First-principles data

With r2SCAN meta-GGA, we obtain for a neutral missing N atom in GaAlNSb (Cc, monoclinic) (40-atom simulation cell) a mean outward NN displacement Δr around the defect of 0.067 Å and a largest displacement magnitude among host-lattice atoms of 0.436 Å.
With rVV10, we obtain for TiGa₃O₆ (R3, rhombohedral) (remark: doubtful: it includes the strain energy of another functional's geometry) a ΔE_mix vs. R3̄c Ga₂O₃ and R3̄c Ti₂O₃ of 64.28 meV/atom.
Calculations on an Y atom occupying a Nb lattice site in 2H-NbS₂ (1 in every 8 substituted) with DFT-LDA (remark: doubtful: the cells may differ in a second way, such as a distortion that only some of them made, so their differences needn't come from the stated change) yield an average DOS within approximately ±0.4 eV of the Fermi level of 0.614 states/eV per atom.
With HSE06 hybrid DFT, we obtain for CaFeTaO5 (C2/c) a theoretical largest eigenvalue gap in the neighborhood of the Fermi level of 4.103 eV, a theoretical highest occupied to lowest unoccupied eigenvalue gap of 4.103 eV and a max. atomic spin moment ms of 4.103 μB.
With DFT (PBEsol), we obtain for a Bi atom occupying a Zr lattice site in Sr₂ZrPbO₆ (P2₁/c, monoclinic) (1 in every 4 substituted) a substitutional energy of 7.80 eV.
With DFT (PBEsol), we obtain for Ag₆AsPS₆ (R3, rhombohedral) an average volume per atom of 20.3 Å^3/atom.
With SCAN, we obtain for a neutral missing Au atom in Mg₄Pt₂PdAu (R3̄m, rhombohedral) (32-atom simulation cell) an average DOS within approximately ±0.4 eV of the Fermi level of 0.318 states/eV per atom.
Calculations on Cd6Te4SSe (Cm) with PET-OMat-S (machine-learned potential) yield a vt (polycrystal) of 1.579 km/s and an elastic Debye temperature θD of 163.9 K.
With HSE06 hybrid DFT, we obtain for AuBi (Fddd, orthorhombic) (remark: doubtful) an average DOS within approximately ±0.2 eV of the Fermi level of 0.374 states/eV per atom.
With r2SCAN meta-GGA, we obtain for a neutral missing Ni atom (site 4 of 5) in PtNi₅GeSi₅ (Pm, monoclinic) (24-atom simulation cell) a mean outward NN displacement Δr around the defect of -0.018 Å and a largest displacement magnitude among host-lattice atoms of 0.113 Å.
With r2SCAN meta-GGA, we obtain for a Rh atom occupying a Cu lattice site in BaCu₂O₂ (I4₁/amd, tetragonal) (1 in every 12 substituted) a substitutional energy of 1.53 eV.
Calculations on InAl₆P₄As₃ (R3m, rhombohedral) with HSE06 hybrid DFT yield a theoretical largest eigenvalue gap in the neighborhood of the Fermi level of 1.878 eV and a theoretical highest occupied to lowest unoccupied eigenvalue gap of 1.878 eV.